DFT results

Crystal; Symmetry; Functional; Remark; B/G ratio; Longitudinal sound velocity [km/s]; Transverse elastic wave velocity v_t [km/s]; Average sound velocity [km/s]; Debye temp. [K]; Glass limit of κ_lat [W/(m·K)]
Sn6Rh4Sr; I-42m, No. 121; r2SCAN meta-GGA; metallic, and in good metals electrons carry most of the heat; 1.92; 4.71; 2.61; 2.91; 311; 0.71
Fe2AgSr3O8; Pmm2, No. 25; r2SCAN+U; metallic, and in good metals electrons carry most of the heat; 2.11; 6.22; 3.35; 3.74; 476; 1.3
RhSrF6; R-3, No. 148; r2SCAN meta-GGA; -; 1.86; 4.26; 2.39; 2.66; 339; 0.92
CdGaSbS; R3m; r2SCAN+rVV10; -; 2.24; 4.21; 2.23; 2.49; 248; 0.54
ZnP3; Pmmn, No. 59; r2SCAN meta-GGA; metallic, and in good metals electrons carry most of the heat; 1.37; 6.63; 4.03; 4.45; 501; 1.2
BaIn4Sn2; P42/mnm; r2SCAN meta-GGA; metallic, and in good metals electrons carry most of the heat; 5.92; 2.65; 0.98; 1.12; 107; 0.26
Er3LaS6; P2_1/m, No. 11; r2SCAN meta-GGA; -; 2.07; 4.68; 2.54; 2.83; 294; 0.66
Fe3Nb2Si; P6_3/mmc, No. 194; r2SCAN meta-GGA; metallic, and in good metals electrons carry most of the heat; 1.64; 6.41; 3.72; 4.13; 517; 1.4
Cs5AsP4S12; P4_2/m, No. 84; r2SCAN+rVV10; -; 1.71; 2.80; 1.61; 1.78; 172; 0.35
Pt4Pd3Hf; Immm, No. 71; r2SCAN meta-GGA; metallic, and in good metals electrons carry most of the heat; 2.77; 4.43; 2.19; 2.45; 293; 0.79
Cs2H2P2O7; C2/c, No. 15; r2SCAN meta-GGA; -; 2.50; 3.27; 1.67; 1.87; 222; 0.58
ordered Cr2In0.5Ga0.5C; P-6m2, No. 187; r2SCAN meta-GGA; metallic, and in good metals electrons carry most of the heat; 1.39; 5.89; 3.57; 3.95; 504; 1.3